{"formula": "trigonal yttrium(III) fluoride", "sg": "P3̄c1", "xc": "r²SCAN", "bulk over shear modulus": 2.34, "longitudinal sound speed [km/s]": 6.39, "transverse sound speed [km/s]": 3.33, "mean sound speed [km/s]": 3.73, "Debye temperature [K]": 492, "minimum lattice thermal conductivity [W/(m K)]": 1.4}